Simulation summary

EtI adsorbed on amorphous SiO2 with 4.1 Si-CH3 per nm², coverage 0.69 per nm², intact
functional: HSE06-D3//r2SCAN+rVV10
remark: not checked against measurements; one small patch, and a learned potential made the glass
E_slab+ads − E_slab − E_ads,free: -0.66 eV

amorphous InGaZnO4 (cooled at 3 K/ps), O atom (neighbours Ga at 1.87 Å (which has 4 O), Ga at 1.88 Å (5 O), Zn at 1.99 Å (4 O); 2.63 Å from the defect) at interstitial H (charge 0; as H on metal; nearest metals Zn at 1.8 Å, Zn at 1.9 Å, Ga at 2.5 Å, Zn at 2.8 Å and Ga at 3.2 Å)
functional: HSE06 on r2SCAN geometries
remark: a learned potential made the glass; the structure isn't a minimum in HSE06; this form is never the stable one in HSE06
isotropic hyperfine interaction constant of the ¹⁷O nucleus: -20.5 MHz
smallest-magnitude principal value of the ¹⁷O hyperfine tensor: -9.1 MHz
principal ¹⁷O hyperfine coupling constant of intermediate magnitude: -9.2 MHz
principal ¹⁷O hyperfine coupling constant of largest magnitude: -43.1 MHz